First-principles data

We ran r²SCAN on an O atom (bonded to 1 In, 1 Ga and 1 Zn; 2.70 Å from the defect) (the higher in shift of 2 such) at an O vacancy holding one H (charge -1; as H on metal; the missing O was bonded to 1 In and 2 Ga; nearest metals Ga at 1.6 Å, Ga at 1.8 Å, In at 2.3 Å, Zn at 3.2 Å and Zn at 3.2 Å) in low-density a-InGaZnO4 (ρ = 4.75 g/cm³) (remark: not checked against measurements; a learned potential made the glass; metals trap two of the electrons, and in HSE06 such forms are almost never as stable as charge +1; without the cell's charged background, about 0.2 eV higher per unit of positive charge; with the core hole its sign may differ) and found that its O 1s XPS binding energy shift (initial-state approximation) referenced to the mean of all O sites in the defect-free film is 0.11 eV and its O 1s binding energy shift without final-state effects, relative to the same atom in the absence of the defect is -0.10 eV.